Computed values

When a rock-salt MgO supercell with 1 of its 16 Mg atoms replaced by Sr (vanishing stress tensor) is calculated with HSE06 on r²SCAN+rVV10 geometries (remark: not checked against measurements), the energy relative to 0.937 rock-salt MgO + 0.063 rock-salt SrO is 157.7 meV per formula unit.